monoclinic tin(II) tetrafluoroborate (space group #12) by r2SCAN+rVV10 -> electron density-of-states effective mass 1.3 mₑ, Nc at room temperature 3.8e+19 cm⁻³, CB1–CB2 separation 1.29 eV, mh 2.6 mₑ, hole density-of-states effective mass 6.3 mₑ, effective density of states for holes at room temperature 4e+20 cm⁻³
monoclinic Ba3Ag2As4 (space group #12) by r2SCAN+rVV10 -> g(EF) 0.096 per eV per atom
triclinic C10H9ClO3 (space group #2) by r2SCAN+rVV10 -> electron density-of-states effective mass 5.5 mₑ, Nc at room temperature 3.2e+20 cm⁻³, CB1–CB2 separation 0.12 eV, mh 5.7 mₑ, hole density-of-states effective mass 7.5 mₑ, effective density of states for holes at room temperature 5.2e+20 cm⁻³
orthorhombic Cs2TeI (space group #63) by r2SCAN+rVV10 -> atomic volume 45.9 Å³/atom